DFT results

Within HSE, In3P2As in I-4m2 is found to have an E − E(P-4m2 order, 44% unlike pairs) of 0.005 meV per atom.